LDA gives an Al3Cu8(1 0 0) slab (space group C2/m, monoclinic) (11.9 Å film) a calculated Eg of 0.00 eV.
r2SCAN predicts that the Ti_Ta defect in AsCNbTa (space group P6_3mc, hexagonal) (1 in 8) has a unit-cell parameter a of 3.332 angstrom, a c lattice constant of 11.84 angstrom, a mean distance between the dopant and its 3 nearest neighbours of 2.194 angstrom and an atomic volume change ΔΩ/Ω0 of -0.461 %.
PBEsol+DMFT gives In7NiSe8 (space group Cm, monoclinic) (middle pair) a long-time d-shell moment in the paramagnet (maximum over sites) of 0.163 μB and a max. d-shell μ_inst of 0.992 μB.
r2SCAN predicts that CoPd2Se4 (space group C2/m, monoclinic) has a N(E) within ~0.4 eV of EF of 0.553 states/eV per atom, a polycrystalline shear modulus in the Voigt-Reuss-Hill approximation of 31.46 GPa, a Hill Young's modulus EH of 85.34 GPa, a mixing energy relative to Pd3Se4 and Co3Se4 in the C2/m structure of 43.03 meV per atom, a Hill-averaged Poisson ratio of 0.356 and a longitudinal sound speed in the polycrystalline material of 4.274 km/s.
PBEsol predicts that an Al3Zr2(1 1 0) slab (space group P4/m, tetragonal) (9.4 Å film) has a calculated Eg of 0.00 eV.
MACE-MPA-0 (machine-learned potential) gives PtNiRu2 (space group P4mm) an elastic stiffness coefficient c44 of 148.7 GPa, a Hill-averaged Poisson ratio of 0.267, a longitudinal sound speed in the polycrystalline material of 5.368 km/s, a polycrystalline shear wave velocity of 3.026 km/s and an elastic-constant Debye temperature TD of 418.9 K.
HSE03 predicts that Ca2Cl2Te (space group P-3m1, trigonal) has a calculated minimum direct energy gap of 3.861 eV.
r2SCAN gives Mo2RhV3 (space group P4/mmm, tetragonal) a unit-cell parameter a of 3.045 angstrom, a c lattice constant of 9.114 angstrom, a crystallographic density Dx of 8.795 g cm⁻³, a mean nearest-neighbor separation of 2.614 angstrom and a shortest nearest-neighbor distance of 2.592 angstrom.
PBEsol+DMFT gives Al2CuNiPt2 (space group R3m, rhombohedral) a long-time d-shell moment in the paramagnet (maximum over sites) of 0.274 μB and a max. d-shell μ_inst of 1.027 μB.
MACE-MPA-0 (machine-learned potential) gives As2PtRb4 (space group C2/m, monoclinic) a mean atomic volume of 41.3 Å³/atom.
r2SCAN predicts that a neutral S vacancy (next to 1 Ti and 2 Zr) in a sheet of Zr3TiS8 (36-atom cell, from the pure elements) has a ΔEf of 2.36 eV.
SevenNet-l3i5 (machine-learned potential) gives Ag2CoSc3 (space group Cmmm, orthorhombic) a polycrystalline shear modulus in the Voigt-Reuss-Hill approximation of 21.20 GPa, a Hill Young's modulus EH of 58.76 GPa, a Hill-averaged Poisson ratio of 0.386, a longitudinal sound speed in the polycrystalline material of 4.344 km/s, a polycrystalline shear wave velocity of 1.872 km/s and an elastic-constant Debye temperature TD of 237.1 K.
PBEsol predicts that the V_In[0] defect in HfInMnS3 (space group Cmcm, orthorhombic) (36-atom cell, from the pure elements) (remark: not the ground state) has a ΔEf of 0.23 eV.
r2SCAN predicts that a BeP2Rb4(11-20) slab (space group R-3m, rhombohedral) (14.4 Å film) has an electron affinity χ of 1.70 eV.
PBEsol gives the (101) surface of VIr2 (space group I41/amd) (11.2 Å film) a surface formation energy of 3.48 J/m^2.
r2SCAN gives a neutral Cu vacancy in KH3Cu2S2O10 (space group C2/m) (36-atom cell) an average outward displacement of the defect's nearest neighbors of 0.062 angstrom and a largest displacement of a host atom of 0.389 angstrom.
PBEsol gives Br5Cs2Li2Na (space group C2/m, monoclinic) a me* of 0.34 m_e.
HISS predicts that a Cl6ReTl2(1 1 1) slab (space group Fm-3m, cubic) (16.9 Å film) (remark: not the ground state) has a calculated Eg of 3.52 eV.
LDA predicts that an Ir3Se2Te4(1 1 0) slab (space group C2/m, monoclinic) (15.4 Å film) has a work function Φ of 5.08 eV.
PET-MAD-S 1.6+D3(BJ) (machine-learned potential) predicts that ILaPt (space group P-3m1, trigonal) (remark: doubtful: it relaxed to a cell whose proportions differ from the given one's by over 8%) has a bulk elastic modulus of 31 GPa.
r2SCAN+rVV10 predicts that Ga5RhSc (space group P4/mmm, tetragonal) has a N(E) within ~0.4 eV of EF of 0.276 states/eV per atom.
PBEsol gives Ge4IrPt3Sc2 (space group C222, orthorhombic) a N(E) within ~0.4 eV of EF of 0.452 states/eV per atom.
vdW-DF-cx predicts that the (101) surface of La5Ag4Cu (space group P4/mmm) (7.2 Å film) has a N(E) within ~0.2 eV of EF of 1.312 states/eV per atom.
SCAN+rVV10 gives a Bi2HgSn2(1 0 0) slab (space group P-1, triclinic) (8.8 Å film) a work function Φ of 4.52 eV.